{"formula": "In–O bond cleavage in the indium silicate cluster model [In(OH)3–OSi(OH)3]⁻ by aqueous H3PO4", "case": "microsolvated by 3 extra waters, 1 mol/L etchant, metal binds the entering ligand first", "xc": "LC-ωPBE-D3(BJ)/SMD//B3LYP-D4", "remark": "this method missed its lab check; a structure keeps a stray imaginary mode; the metal has fewer neighbors than in many solids, so may react far more easily than its film; the metal may hold too few waters; ωB97M-V's barriers on metals are below measured ones; forms with a further bridge, which can be much lower, were left out", "Gibbs energy barrier at 25 °C (largest rise from the reactants or any minimum reached first) [kJ/mol]": 39.1, "log10 of the Eyring rate per bond in s⁻¹ (25 °C, 1 mol/L of etchant)": 6.0}
{"formula": "oxidation of the Ge-Sn bond in the GeSn cluster model Ge(OH)3-SnH3 by aqueous peracetic acid", "case": "extra explicit H2O: 3, etchant: 1 mol/L, path: alternative to lowest found, mechanism: multistep oxidation", "xc": "ωB97M-V/C-PCM//B3LYP-D4", "remark": "this method missed its lab check", "Gibbs energy barrier at 25 °C (largest rise from the reactants or any minimum reached first) [kJ/mol]": 89.4}
{"formula": "cleavage of the In–As bond by aqueous OH⁻ in the In(OH)2(H2O)-AsH2 cluster model of InAs", "case": "1 further explicit water, etchant at 1 mol/L, an alternative to the lowest path found, hydrolysis", "xc": "DLPNO-CCSD(T)/CBS//B3LYP-D4 plus ωB97M-V/SMD solvation", "remark": "this method missed its lab check; the metal has fewer neighbors than in many solids, so may react far more easily than its film; the metal may hold too few waters; with so few waters the barrier may be far off; ωB97M-V's barriers on metals are below measured ones", "Gibbs energy barrier at 25 °C (largest rise from the reactants or any minimum reached first) [kJ/mol]": 112.7}
{"formula": "aqueous-phase H3O⁺-promoted hydrolysis of the Ge–O linkage in Ge(OH)3-OH", "case": "with 3 extra explicit water molecules and 1 M etchant, via an associative route", "xc": "LC-ωPBE-D3(BJ)/SMD//B3LYP-D4", "remark": "this method missed its lab check; probably too high, as the hydronium must stay beside the bond", "Gibbs energy barrier at 25 °C (largest rise from the reactants or any minimum reached first) [kJ/mol]": 50.9, "log10 of the Eyring rate per bond in s⁻¹ (25 °C, 1 mol/L of etchant)": 3.9}
{"formula": "oxidation of the Si-Si bond of cluster-model SiGe, SiF3-Si(GeH3)3, by peracetic acid (PAA) in water", "case": "microsolvated by 3 additional H2O, c(etchant) = 1 mol/L, oxidation in multiple steps", "xc": "PBE0-D3(BJ)/SMD//B3LYP-D4", "remark": "this method missed its lab check", "Gibbs energy barrier at 25 °C (largest rise from the reactants or any minimum reached first) [kJ/mol]": 41.8, "log10 of the Eyring rate per bond in s⁻¹ (25 °C, 1 mol/L of etchant)": 5.5}
{"formula": "Si(OSiH3)2(SiH3)-H cluster (model of silicon's native oxide) with its Si-H bond oxidized by H2SO5 in water", "case": "3 additional explicit solvent waters, etchant standard state 1 mol/L, etchant pieces together from the start, non-lowest alternative, single-step oxidation", "xc": "r2SCAN-D4/SMD//B3LYP-D4", "remark": "this method missed its lab check", "Gibbs energy barrier at 25 °C (largest rise from the reactants or any minimum reached first) [kJ/mol]": 87.6}
{"formula": "combined attack of HF and H3O⁺ on a Si(OH)3-NHSi(CH3)3 cluster representing SiCN with Si–N bond rupture in aqueous medium", "case": "3 extra explicit H2O, [preassociated etchant] = 1 M, associative mechanism", "xc": "r2SCAN-D4/SMD//B3LYP-D4", "remark": "this method missed its lab check; ωB97M-V's Si-N barriers are far below those from measured etch rates", "Gibbs energy barrier at 25 °C (largest rise from the reactants or any minimum reached first) [kJ/mol]": 28.7, "log10 of the Eyring rate per bond in s⁻¹ (25 °C, 1 mol/L of preassociated etchant)": 7.8}
{"formula": "the aqueous cleavage of the Si-O bond of Si(OSiH3)3-OH (a cluster model of SiO2) by NH3", "case": "3 further explicit waters, etchant at 1 mol/L, associative path", "xc": "r2SCAN-D4/SMD//B3LYP-D4", "remark": "this method missed its lab check", "Gibbs energy barrier at 25 °C (largest rise from the reactants or any minimum reached first) [kJ/mol]": 121.1, "log10 of the Eyring rate per bond in s⁻¹ (25 °C, 1 mol/L of etchant)": -8.4}
{"formula": "silicon nitride wet-etch step in which aqueous H3O⁺ breaks the Si-N bond of the model cluster Si(NH2)3-NH2 by acid hydrolysis", "case": "no additional explicit H2O molecules, 1 mol/L etchant, associative route", "xc": "r2SCAN-D4/SMD//B3LYP-D4", "remark": "this method missed its lab check; with so few waters the barrier may be far off; ωB97M-V's Si-N barriers are far below those from measured etch rates", "Gibbs energy barrier at 25 °C (largest rise from the reactants or any minimum reached first) [kJ/mol]": 53.8, "log10 of the Eyring rate per bond in s⁻¹ (25 °C, 1 mol/L of etchant)": 3.4}
{"formula": "H3PO4-assisted hydrolysis of the Si–O bond in the SiO2 cluster model SiF3-OSiF3 in aqueous solution", "case": "with 3 extra explicit water molecules and 1 M etchant, via an associative route", "xc": "ωB97M-V/C-PCM//B3LYP-D4", "remark": "this method missed its lab check", "Gibbs energy barrier at 25 °C (largest rise from the reactants or any minimum reached first) [kJ/mol]": 40.7, "log10 of the Eyring rate per bond in s⁻¹ (25 °C, 1 mol/L of etchant)": 5.7}
{"formula": "aqueous cleavage of the Si-O bond of the silicon oxynitride cluster model Si(NH2)3-OSiH3 by two HF", "case": "3 extra explicit H2O, [preassociated etchant] = 1 M, associative mechanism", "xc": "PBE0-D3(BJ)/SMD//B3LYP-D4", "remark": "this method missed its lab check; probably overstates the barrier, as another protonated group would leave first", "Gibbs energy barrier at 25 °C (largest rise from the reactants or any minimum reached first) [kJ/mol]": 72.5, "log10 of the Eyring rate per bond in s⁻¹ (25 °C, 1 mol/L of preassociated etchant)": 0.1}
{"formula": "Si-O bond breaking by F⁻(aq) in SiO2 modeled as a SiF3-OSiH3 cluster", "case": "no additional explicit H2O molecules, 1 mol/L etchant, associative route", "xc": "PBE0-D3(BJ)/SMD//B3LYP-D4", "remark": "this method missed its lab check; rough, as its top isn't a saddle; with so few waters the barrier may be far off", "Gibbs energy barrier at 25 °C (largest rise from the reactants or any minimum reached first) [kJ/mol]": 145.3, "log10 of the Eyring rate per bond in s⁻¹ (25 °C, 1 mol/L of etchant)": -12.7}
{"formula": "the aqueous cleavage of the Si-Cl bond of Si(SiH3)3-Cl (a cluster model of silicon after a halogen's etch) by OH⁻", "case": "no further explicit waters, etchant at 1 mol/L, direct path with no adduct", "xc": "LC-ωPBE-D3(BJ)/SMD//B3LYP-D4", "remark": "this method missed its lab check; rough, as its top isn't a saddle; with so few waters the barrier may be far off", "Gibbs energy barrier at 25 °C (largest rise from the reactants or any minimum reached first) [kJ/mol]": 26.1, "log10 of the Eyring rate per bond in s⁻¹ (25 °C, 1 mol/L of etchant)": 8.2}
{"formula": "aqueous hydrolysis of the Si-O bond of the silicon cluster model Si(SiH3)3-OH", "case": "3 further explicit waters, in pure water, a second alternative to the lowest path found, associative path", "xc": "ωB97M-V/SMD//B3LYP-D4", "remark": "this method missed its lab check", "Gibbs energy barrier at 25 °C (largest rise from the reactants or any minimum reached first) [kJ/mol]": 103.9}
{"formula": "breaking of the Si-O bond in a cluster model of SiO2, Si(OH)2F-OSi(OH)3, on reaction with H3PO4 in the aqueous phase", "case": "plus 3 explicit H2O, etchant conc. 1 M, proceeding associatively on a path other than the lowest found", "xc": "PBE0-D3(BJ)/SMD//B3LYP-D4", "remark": "this method missed its lab check", "Gibbs energy barrier at 25 °C (largest rise from the reactants or any minimum reached first) [kJ/mol]": 60.3}
{"formula": "cleavage of the Ge–O bond by aqueous OH⁻ in the Ge(OH)3-OGe(OH)3 cluster model of GeO2", "case": "with 4 extra explicit water molecules and 1 M etchant, via an associative route", "xc": "PBE0-D3(BJ)/SMD//B3LYP-D4", "remark": "this method missed its lab check", "Gibbs energy barrier at 25 °C (largest rise from the reactants or any minimum reached first) [kJ/mol]": 32.8, "log10 of the Eyring rate per bond in s⁻¹ (25 °C, 1 mol/L of etchant)": 7.0}
{"formula": "Zn-O bond-breaking reaction between HBr and Zn(OH)(H2O)2-OZn(OH)(H2O)2 in water (model cluster for oxides of In, Ga, Zn or Sn, including IGZO and ITO)", "case": "pathway via initial coordination of the entering group to the metal, an alternative to the lowest one located, 3 additional explicit waters, preassembled etchant at 1 mol/L", "xc": "LC-ωPBE-D3(BJ)/SMD//B3LYP-D4", "remark": "this method missed its lab check; rough, as a constrained structure stands in for a saddle; the metal has fewer neighbors than in many solids, so may react far more easily than its film; the metal may hold too few waters; ωB97M-V's barriers on metals are below measured ones; forms with a further bridge, which can be much lower, were left out", "Gibbs energy barrier at 25 °C (largest rise from the reactants or any minimum reached first) [kJ/mol]": 50.1}
{"formula": "Si–Si bond oxidation in Si(SiH3)3-SiH3 (Si cluster model) by aqueous ClO⁻", "case": "microsolvated by 3 additional H2O, c(etchant) = 1 mol/L, oxidation in multiple steps", "xc": "r2SCAN-D4/SMD//B3LYP-D4", "remark": "this method missed its lab check; only the oxidant's O transfer was searched, and its Cl transfer may be much faster", "Gibbs energy barrier at 25 °C (largest rise from the reactants or any minimum reached first) [kJ/mol]": 41.4, "log10 of the Eyring rate per bond in s⁻¹ (25 °C, 1 mol/L of etchant)": 5.5}
{"formula": "aqueous Ge(OH)3-OSiH3 + HF reaction (Ge–O cleavage, SiGe oxide cluster model)", "case": "no additional explicit H2O molecules, 1 mol/L etchant, associative route", "xc": "LC-ωPBE-D3(BJ)/SMD//B3LYP-D4", "remark": "this method missed its lab check", "Gibbs energy barrier at 25 °C (largest rise from the reactants or any minimum reached first) [kJ/mol]": 78.2, "log10 of the Eyring rate per bond in s⁻¹ (25 °C, 1 mol/L of etchant)": -0.9}
{"formula": "the aqueous oxidation of the Ge-Ge bond of GeH2(GeH3)-GeH3 (a cluster model of germanium) by HO2⁻", "case": "4 further explicit waters, etchant at 1 mol/L, one-step oxidation", "xc": "LC-ωPBE-D3(BJ)/SMD//B3LYP-D4", "remark": "this method missed its lab check; ωB97M-V's barriers for Ge and SiGe are far above those from measured etch rates", "Gibbs energy barrier at 25 °C (largest rise from the reactants or any minimum reached first) [kJ/mol]": 151.6, "log10 of the Eyring rate per bond in s⁻¹ (25 °C, 1 mol/L of etchant)": -13.8}
{"formula": "aqueous cleavage of the Sn-O bond of Sn(CH3)(OH)2-OSn(OH)2CH3 (a cluster model of a tin-oxo resist) by HF2⁻ with NH4⁺", "case": "3 additional explicit water molecules, 1 M preassociated etchant, incoming ligand binds to the metal first", "xc": "ωB97M-V/C-PCM//B3LYP-D4", "remark": "this method missed its lab check; the metal has fewer neighbors than in many solids, so may react far more easily than its film; the metal may hold too few waters; ωB97M-V's barriers on metals are below measured ones; forms with a further bridge, which can be much lower, were left out", "Gibbs energy barrier at 25 °C (largest rise from the reactants or any minimum reached first) [kJ/mol]": 33.9, "log10 of the Eyring rate per bond in s⁻¹ (25 °C, 1 mol/L of preassociated etchant)": 6.9}
{"formula": "aqueous peracetic acid oxidation of Si–H in SiH2(SiH3)-H with HF present, a cluster model of Si", "case": "3 additional explicit waters, 1 M preassociated etchant, alternative (not the lowest) path, multistep oxidation", "xc": "ωB97M-V/SMD//B3LYP-D4", "remark": "this method missed its lab check", "Gibbs energy barrier at 25 °C (largest rise from the reactants or any minimum reached first) [kJ/mol]": 141.7}
{"formula": "the aqueous cleavage of the Ge-Ge bond of Ge(OH)3-GeH3 (a cluster model of germanium) by acid hydrolysis with H3O⁺", "case": "3 further explicit waters, etchant at 1 mol/L, an alternative to the lowest path found, direct path with no adduct", "xc": "ωB97M-V/C-PCM//B3LYP-D4", "remark": "this method missed its lab check; probably too high, as the hydronium must stay beside the bond; ωB97M-V's barriers for Ge and SiGe are far above those from measured etch rates", "Gibbs energy barrier at 25 °C (largest rise from the reactants or any minimum reached first) [kJ/mol]": 223.4}
{"formula": "Si-N cleavage reaction in silicon nitride wet etching by aqueous H2PO4⁻ (model cluster Si(NHSiH3)2(NH2)-NHSiH3)", "case": "with 3 extra explicit water molecules and 1 M etchant, via an associative route", "xc": "r2SCAN-D4/SMD//B3LYP-D4", "remark": "this method missed its lab check; ωB97M-V's Si-N barriers are far below those from measured etch rates", "Gibbs energy barrier at 25 °C (largest rise from the reactants or any minimum reached first) [kJ/mol]": 32.2, "log10 of the Eyring rate per bond in s⁻¹ (25 °C, 1 mol/L of etchant)": 7.2}